Al2S3 (space group R-3, rhombohedral), neutral Li in an interstitial position, calculated in a cell of 70 atoms / DFT-r2SCAN / maximum host-atom displacement 0.163 Å
BaMgAu (space group P31m), neutral Mg interstitial, 27-atom cell / DFT-r2SCAN / maximum host-atom displacement 0.922 Å
PtTi2 (space group I4/mmm, tetragonal), neutral N in an interstitial position, calculated in a cell of 27 atoms / DFT-r2SCAN / maximum host-atom displacement 0.425 Å
MoNCl3 (space group P-1, triclinic), neutral Mo-site vacancy (site 2 of 2), calculated in a cell of 40 atoms / r2SCAN+rVV10 / maximum host-atom displacement 1.566 Å
Ti6N (space group P-31m, trigonal), neutral native Ti interstitial, calculated in a cell of 28 atoms / DFT-r2SCAN / maximum host-atom displacement 0.479 Å
AlBaGeF (space group P4/nmm, tetragonal), neutral Cu in an interstitial position, calculated in a cell of 32 atoms / DFT-r2SCAN / maximum host-atom displacement 0.442 Å
Ga6PSb5 (space group Pmm2, orthorhombic), neutral native P interstitial, calculated in a cell of 24 atoms / DFT-r2SCAN / maximum host-atom displacement 1.103 Å
GaPt6Ti (space group P4/mmm, tetragonal), neutral N in an interstitial position, calculated in a cell of 32 atoms / DFT-r2SCAN / maximum host-atom displacement 0.246 Å
HgCd4S2Se3 (space group Cm, monoclinic), neutral native Se interstitial, calculated in a cell of 30 atoms / DFT-r2SCAN / maximum host-atom displacement 1.006 Å
In6PAs5 (space group R3, rhombohedral), neutral O in an interstitial position, calculated in a cell of 24 atoms / DFT-r2SCAN / maximum host-atom displacement 0.648 Å
W4YO12 (space group I4/mmm, tetragonal), neutral H in an interstitial position, calculated in a cell of 34 atoms / DFT-r2SCAN / maximum host-atom displacement 0.028 Å
Sr6N2BiSb (space group Fm-3m, cubic), neutral Kr in an interstitial position, calculated in a cell of 30 atoms / DFT-r2SCAN / maximum host-atom displacement 0.613 Å
AuAgFr2Cl6 (space group I4/mmm, tetragonal), neutral native Ag interstitial, calculated in a cell of 30 atoms / DFT-r2SCAN / maximum host-atom displacement 0.481 Å
Mg2Au9Ag (space group P4/mmm), neutral Ag interstitial, 48-atom cell / DFT-r2SCAN / maximum host-atom displacement 0.514 Å
Sc4GaAl3N8 (space group Cm), neutral Ga interstitial, 32-atom cell / DFT-r2SCAN / maximum host-atom displacement 2.391 Å
Al3Co2Si (space group Fd-3m, cubic), neutral C in an interstitial position, calculated in a cell of 24 atoms / DFT-r2SCAN / maximum host-atom displacement 0.070 Å